Simulation summary

rev-vdW-DF2//r²SCAN+rVV10 run on Ge(110), with one H on each top Ge atom, after adsorbing 8.8 O per nm², 1.36 nm² cell (remark: r2SCAN+rVV10 missed its lab check on level shifts) finished: change in vacuum level on surface modification, aligned to the potential in the slab interior = 1.42 eV